{"compound": "K4HgP2", "space_group": "#166", "method": "r2SCAN+rVV10", "shortest Hg–P bond length [Å]": 2.39, "shortest K–P bond length [Å]": 3.20}
{"compound": "Na2PbHf3O8", "space_group": "#160", "method": "r2SCAN", "shortest Hf–O bond length [Å]": 2.05, "shortest Pb–O bond length [Å]": 2.27, "shortest Na–O bond length [Å]": 2.29}